SnVF2 (C2/m, #12) | r2SCAN+U+rVV10 | F 2p electron count per atom (filled states): 5.6 | DOS-weighted average of E − EF over occupied F 2p states: -7.57 eV
BaVN3 (P21/m, #11) | r²SCAN | Ba 5p electron count per atom (filled states): 5.9 | DOS-weighted average of E − EF over occupied Ba 5p states: -13.46 eV | V 3d electron count per atom (filled states): 3.4 | DOS-weighted average of E − EF over occupied V 3d states: -3.90 eV | N 2p electron count per atom (filled states): 3.9 | DOS-weighted average of E − EF over occupied N 2p states: -4.77 eV
CsNaPdBi2 (Cmcm, #63) | r2SCAN+rVV10 | Bi 6p electron count per atom (filled states): 3.7 | centre of gravity of the occupied Bi 6p states with respect to the top of the valence band: -1.86 eV
Pt6Ga2B (Fm-3m, #225) | r²SCAN | Pt 5d electron count per atom (filled states): 9.0 | DOS-weighted average of E − EF over occupied Pt 5d states: -4.18 eV | Ga 4s electron count per atom (filled states): 1.2 | DOS-weighted average of E − EF over occupied Ga 4s states: -7.81 eV | Ga 4p electron count per atom (filled states): 2.1 | DOS-weighted average of E − EF over occupied Ga 4p states: -5.29 eV
Ce(OH)2Cl (P21/m) | r2SCAN+U | H 1s electron count per atom (filled states): 0.3 | centre of gravity of the occupied H 1s states with respect to the top of the valence band: -7.54 eV | Cl 3p electron count per atom (filled states): 5.5 | centre of gravity of the occupied Cl 3p states with respect to the top of the valence band: -3.76 eV
K2Ce(PO4)2 (P21/c) | r²SCAN | K 3p electron count per atom (filled states): 6.0 | centre of gravity of the occupied K 3p states with respect to the top of the valence band: -10.96 eV | Ce 5d electron count per atom (filled states): 1.3 | centre of gravity of the occupied Ce 5d states with respect to the top of the valence band: -3.30 eV | Ce 4f electron count per atom (filled states): 0.8 | centre of gravity of the occupied Ce 4f states with respect to the top of the valence band: -1.23 eV
Pb3Mn5V2O16 (P-3m1) | r2SCAN+U | V 3d electron count per atom (filled states): 2.9 | centre of gravity of the occupied V 3d states with respect to the top of the valence band: -4.44 eV | O 2p electron count per atom (filled states): 4.9 | centre of gravity of the occupied O 2p states with respect to the top of the valence band: -3.82 eV
LaMgAu4Zn2 (R-3m, #166) | r²SCAN | Zn 3d electron count per atom (filled states): 10 | DOS-weighted average of E − EF over occupied Zn 3d states: -7.59 eV
Sr2ZnAs2 (P-6m2) | r2SCAN+rVV10 | Zn 3d electron count per atom (filled states): 10 | DOS-weighted average of E − EF over occupied Zn 3d states: -8.42 eV | As 4s electron count per atom (filled states): 1.8 | DOS-weighted average of E − EF over occupied As 4s states: -10.28 eV | As 4p electron count per atom (filled states): 4.8 | DOS-weighted average of E − EF over occupied As 4p states: -2.04 eV
LaRh2Ge2 (I4/mmm, #139) | r²SCAN | La 5d electron count per atom (filled states): 2.1 | DOS-weighted average of E − EF over occupied La 5d states: -2.84 eV | La 4f electron count per atom (filled states): 0.2 | DOS-weighted average of E − EF over occupied La 4f states: -2.14 eV | Rh 4d electron count per atom (filled states): 8.3 | DOS-weighted average of E − EF over occupied Rh 4d states: -3.10 eV
Ba2Rh3PdBi4 (P-4m2) | r2SCAN+rVV10 | Bi 6s electron count per atom (filled states): 1.7 | DOS-weighted average of E − EF over occupied Bi 6s states: -11.21 eV | Bi 6p electron count per atom (filled states): 3.5 | DOS-weighted average of E − EF over occupied Bi 6p states: -3.12 eV
Ni4Zn3In (R-3m, #166) | r²SCAN | In 5p electron count per atom (filled states): 3.0 | DOS-weighted average of E − EF over occupied In 5p states: -4.05 eV
sodium iron carbonophosphate (P21/m, #11) | r2SCAN+U | Fe 3d electron count per atom (filled states): 6.2 | centre of gravity of the occupied Fe 3d states with respect to the top of the valence band: -3.17 eV | C 2p electron count per atom (filled states): 1.4 | centre of gravity of the occupied C 2p states with respect to the top of the valence band: -7.39 eV | P 3p electron count per atom (filled states): 1.1 | centre of gravity of the occupied P 3p states with respect to the top of the valence band: -6.55 eV
NbVW (Cmme, #67) | r²SCAN | Nb 4d electron count per atom (filled states): 4.3 | DOS-weighted average of E − EF over occupied Nb 4d states: -1.88 eV | V 3d electron count per atom (filled states): 3.9 | DOS-weighted average of E − EF over occupied V 3d states: -1.36 eV | W 5d electron count per atom (filled states): 5.0 | DOS-weighted average of E − EF over occupied W 5d states: -2.38 eV
La3LuCu2O8 (P4mm, #99) | r2SCAN+U | Lu 4f electron count per atom (filled states): 14 | centre of gravity of the occupied Lu 4f states with respect to the top of the valence band: -2.23 eV | Cu 3d electron count per atom (filled states): 9.2 | centre of gravity of the occupied Cu 3d states with respect to the top of the valence band: -3.92 eV | O 2p electron count per atom (filled states): 4.9 | centre of gravity of the occupied O 2p states with respect to the top of the valence band: -1.88 eV
Mg2Pd2In (R-3m, #166) | r²SCAN | Pd 4d electron count per atom (filled states): 9.5 | DOS-weighted average of E − EF over occupied Pd 4d states: -3.19 eV | In 5s electron count per atom (filled states): 1.4 | DOS-weighted average of E − EF over occupied In 5s states: -6.03 eV | In 5p electron count per atom (filled states): 2.8 | DOS-weighted average of E − EF over occupied In 5p states: -3.16 eV
Li(NH3)2NH2 (C2221) | r2SCAN+rVV10 | N 2p electron count per atom (filled states): 4.4 | centre of gravity of the occupied N 2p states with respect to the top of the valence band: -4.50 eV | H 1s electron count per atom (filled states): 0.5 | centre of gravity of the occupied H 1s states with respect to the top of the valence band: -6.87 eV
La2Pt3InSi4 (P-4m2, #115) | r²SCAN | La 5d electron count per atom (filled states): 2.3 | DOS-weighted average of E − EF over occupied La 5d states: -2.93 eV | La 4f electron count per atom (filled states): 0.2 | DOS-weighted average of E − EF over occupied La 4f states: -2.06 eV | Pt 5d electron count per atom (filled states): 8.9 | DOS-weighted average of E − EF over occupied Pt 5d states: -4.24 eV
C6H8N2O (P21/c) | r2SCAN+rVV10 | N 2p electron count per atom (filled states): 3.9 | centre of gravity of the occupied N 2p states with respect to the top of the valence band: -4.47 eV
LaPdBi (F-43m) | r2SCAN+rVV10 | Bi 6s electron count per atom (filled states): 1.6 | centre of gravity of the occupied Bi 6s states with respect to the top of the valence band: -10.92 eV | Bi 6p electron count per atom (filled states): 3.6 | centre of gravity of the occupied Bi 6p states with respect to the top of the valence band: -2.41 eV
Cs6SrI8 (R-3, #148) | r2SCAN+rVV10 | Cs 5p electron count per atom (filled states): 6.0 | centre of gravity of the occupied Cs 5p states with respect to the top of the valence band: -7.14 eV | I 5p electron count per atom (filled states): 5.8 | centre of gravity of the occupied I 5p states with respect to the top of the valence band: -0.69 eV
Zn2V3O8 (P63mc, #186) | r2SCAN+U | Zn 3d electron count per atom (filled states): 9.9 | centre of gravity of the occupied Zn 3d states with respect to the top of the valence band: -5.24 eV | V 3d electron count per atom (filled states): 2.9 | centre of gravity of the occupied V 3d states with respect to the top of the valence band: -3.65 eV | O 2p electron count per atom (filled states): 5.0 | centre of gravity of the occupied O 2p states with respect to the top of the valence band: -4.03 eV
Zr3Fe8In (R3m, #160) | r²SCAN | Zr 4d electron count per atom (filled states): 3.2 | DOS-weighted average of E − EF over occupied Zr 4d states: -2.23 eV | Fe 3d electron count per atom (filled states): 6.8 | DOS-weighted average of E − EF over occupied Fe 3d states: -2.39 eV | In 5s electron count per atom (filled states): 1.2 | DOS-weighted average of E − EF over occupied In 5s states: -6.51 eV
BaLaAuTe2S (Cmcm, #63) | r2SCAN+rVV10 | Ba 5p electron count per atom (filled states): 6.0 | centre of gravity of the occupied Ba 5p states with respect to the top of the valence band: -13.21 eV | La 5d electron count per atom (filled states): 1.9 | La 4f electron count per atom (filled states): 0.2 | centre of gravity of the occupied La 4f states with respect to the top of the valence band: -1.41 eV | Au 5d electron count per atom (filled states): 9.7
RuPt2Al4 (R-3m, #166) | r²SCAN | Ru 4d electron count per atom (filled states): 7.7 | DOS-weighted average of E − EF over occupied Ru 4d states: -2.27 eV | Pt 5d electron count per atom (filled states): 9.0 | DOS-weighted average of E − EF over occupied Pt 5d states: -4.31 eV | Al 3p electron count per atom (filled states): 2.1 | DOS-weighted average of E − EF over occupied Al 3p states: -4.08 eV
Ca6Au2Ga (Fmmm, #69) | r²SCAN | Au 5d electron count per atom (filled states): 9.8 | DOS-weighted average of E − EF over occupied Au 5d states: -4.70 eV | Ga 4s electron count per atom (filled states): 1.7 | DOS-weighted average of E − EF over occupied Ga 4s states: -5.78 eV | Ga 4p electron count per atom (filled states): 3.5 | DOS-weighted average of E − EF over occupied Ga 4p states: -1.20 eV
C11H6O3 (C2/c, #15) | r2SCAN+rVV10 | C 2p electron count per atom (filled states): 2.6 | centre of gravity of the occupied C 2p states with respect to the top of the valence band: -5.20 eV | H 1s electron count per atom (filled states): 0.7 | centre of gravity of the occupied H 1s states with respect to the top of the valence band: -6.10 eV | O 2p electron count per atom (filled states): 4.2 | centre of gravity of the occupied O 2p states with respect to the top of the valence band: -4.85 eV
Pd2PtGa2 (Cmc21, #36) | r²SCAN | Ga 4p electron count per atom (filled states): 2.0 | DOS-weighted average of E − EF over occupied Ga 4p states: -4.13 eV
MoRhIr6 (P-6m2, #187) | r²SCAN | Mo 4d electron count per atom (filled states): 5.1 | DOS-weighted average of E − EF over occupied Mo 4d states: -3.76 eV | Rh 4d electron count per atom (filled states): 8.1 | DOS-weighted average of E − EF over occupied Rh 4d states: -3.58 eV | Ir 5d electron count per atom (filled states): 7.8 | DOS-weighted average of E − EF over occupied Ir 5d states: -4.04 eV
BaI4 (P-1, #2) | r2SCAN+rVV10 | Ba 5p electron count per atom (filled states): 6.0 | centre of gravity of the occupied Ba 5p states with respect to the top of the valence band: -12.61 eV | I 5p electron count per atom (filled states): 5.4 | centre of gravity of the occupied I 5p states with respect to the top of the valence band: -1.61 eV
Nb4Mn2In5 (P2/m, #10) | r²SCAN | In 5p electron count per atom (filled states): 2.1 | DOS-weighted average of E − EF over occupied In 5p states: -3.39 eV
NbNi2Zn (P4/mmm, #123) | r²SCAN | Nb 4d electron count per atom (filled states): 4.4 | DOS-weighted average of E − EF over occupied Nb 4d states: -2.52 eV | Ni 3d electron count per atom (filled states): 8.9 | DOS-weighted average of E − EF over occupied Ni 3d states: -2.05 eV | Zn 3d electron count per atom (filled states): 10 | DOS-weighted average of E − EF over occupied Zn 3d states: -7.41 eV